Q: What does harmonic transition-state theory on r²SCAN+rVV10//rev-vdW-DF2 give for the reaction Al(C2H5)2(dmap)* → Al(C2H5)(dmap)* + C2H5* on Al/Ni-terminated NiAl(110) (dmap: 1-dimethylamino-2-propoxide) (remark: the same calculation in rev-vdW-DF2 missed its lab check on barriers)?
A: The log10 of the rate constant of the forward reaction in s⁻¹ at 200 °C is 9.5, the log10 of the rate constant of the forward reaction in s⁻¹ at 300 °C is 10.1, the log10 of the rate constant of the forward reaction in s⁻¹ at 400 °C is 10.4, the log10 of the reverse rate coefficient in s⁻¹ per surface site at 300 °C, for unit coverages of the reacting species is 9.1 and the reactive sticking coefficient at 300 °C (log10) is 0.0.

Q: What does HSE06-D3(BJ)//r²SCAN+rVV10 give for the etch step (*Ge)3GeCl + H(g) → (*Ge)2GeHCl + *Ge• (H• breaking the Ge-Ge back bond) on Ge(111), with one Cl on each top Ge atom (1.25 nm² cell) (remark: not checked against measurements)?
A: The adsorption energy of the unreacted molecule (negative = exothermic) is -0.02 eV.

Q: What does rev-vdW-DF2//r²SCAN+rVV10 give for tetrakis(dimethylamido)hafnium adsorbed on a full inhibitor layer of 2,2,6,6-tetramethyl-3,5-heptanedione (enol) (bound by Hthd → C11H19O2* + ½ H2; 1.9 per nm²), less one molecule per cell, on pristine Ru(0001) (in-plane cell area 1.57 nm²) (remark: not checked against measurements)?
A: The molecular adsorption energy (negative if bound) is -0.92 eV.

Task: estimate the DD-r²SCAN result for the v_Zn defect in zinc-blende ZnS (lowest formation energy configuration for each q) (remark: not checked against measurements).
Answer: lowest eigenvalue of the elastic dipole tensor in charge state 0 (positive for lattice expansion) -4.2 eV, intermediate eigenvalue of the elastic dipole tensor in charge state 0 (positive for lattice expansion) 1.8 eV and elastic dipole tensor, max. principal value (q = 0, > 0 for expansion) 3.9 eV

Q: What does CCSD(T)//ωB97X-D3(BJ) give for the electron-impact fragmentation of BH2 gas into the cation BH⁺ and the atomic anion H⁻ (remark: not checked against measurements)?
A: The thermochemical threshold E_th(0 K) is 12.46 eV.

Task: estimate the scalar-relativistic CCSD(T) result for a single gas-phase pair of neutral Sr and La atoms (lowest unrestricted SCF solution located) (remark: unlike r2SCAN's).
Answer: number of spin-up minus spin-down electrons with the atoms 1.5 Å apart 3 and number of spin-up minus spin-down electrons with the atoms 2.2 Å apart 1

Task: estimate the ωB97M-V//ωB97X-D3(BJ) result for the product complex of the vapor-phase ligand redistribution RuF5 + AlCl3 → RuClF4 + AlCl2F (total spin 3/2) (remark: not checked against measurements; spin-contaminated).
Answer: relative enthalpy at 298 K (vs. separated reactants) -261.6 kJ/mol

Q: What does r²SCAN+rVV10 give for the perovskite polymorph of SrTiO3 ((111) film at +3% biaxial strain, space group Cc, pseudocubic axes a ≤ b ≤ c) (remark: not checked against measurements; omits the quantum motion that keeps real SrTiO3 non-polar)?
A: The average polar displacement of Ti along a is 0.117 angstrom, the mean polar displacement Δ_Ti along b is 0.092 angstrom and the average Ti polar off-centering along c is 0.092 angstrom.

Q: What does rev-vdW-DF2 give for the band of the N-C stretch of CH3 bonded to N (mixed with the skeletal bend at Hf bonded to three N and two O; N-C stretch of CH2 bonded to C and N; one mode per cell) at the reacting site after the step O-H* + Hf(NEtMe)4 → O-Hf(NEtMe)3* + HNEtMe on α-cristobalite SiO2(101) surface with 4.9 single silanol groups per nm² (1.6 nm² per periodic cell) (remark: such values missed their lab check in r2SCAN+rVV10; the product may have lower forms)?
A: The harmonic frequency is 1123 cm^-1.

Task: estimate the LAK ΔSCF on r²SCAN geometries result for an In atom (neighbours O at 2.16, 2.20, 2.22, 2.23 and 2.23 Å; H at 1.90 Å; nearest metal In at 3.19 Å; 1.9 Å from the defect) at an O vacancy holding two H (charge 0; as two H on metals; the missing O was bonded to 4 In; nearest metals In at 2.1 Å, In at 2.1 Å, In at 2.3 Å, In at 2.5 Å and In at 3.5 Å) in a-InZnO (In:Zn = 1:1) (remark: not checked against measurements; a learned potential made the glass; includes a lasting rearrangement of the glass).
Answer: core-electron binding energy shift ΔCEBE of In 3d from the In mean in the defect-free film 0.15 eV

Q: What does optB88-vdW//rev-vdW-DF2 give for WOF4* + Si* -> WOF3* + SiF* on W (110) (remark: this method puts whole depositions too far uphill)?
A: The energy change of the surface reaction, each species adsorbed on its own is -1.06 eV.

Q: What does r²SCAN+rVV10 give for the reaction 1/2 F2(g) → F(surface) on MoS2 nanosheet one layer thick, carrying 1.4 F adatoms per square nanometre (1.40 nm² slab cell) (remark: not checked against measurements)?
A: The mean energy change of the reaction on going from zero to this coverage is -0.94 eV.